r2SCAN+rVV10 gives the reaction AsCl3(g) → AsCl2* + Cl* (dissociative adsorption) at two bonded surface atoms (bare Si and bare Si) on hydrogen-passivated silicon (110) surface outside the reaction site (cell cross-section 1.25 nm² parallel to the surface) a ΔZPE_ads before reaction of 0.01 eV and a zero-point correction to ΔE_rxn, from the separated reactants to the product of 0.05 eV.
ωB97X-D3(BJ) gives the protonolysis channel of the gas-phase NbF5 + (CH3)3CNH2 reaction leading to Nb((CH3)3CNH)F4 + HF an activation entropy at 298 K and 1 bar relative to the separated reactants on the singlet surface of -163.9 J/(mol K) and a zero-point energy correction to the activation enthalpy from separated reactants (singlet pathway) of -2.4 kJ/mol.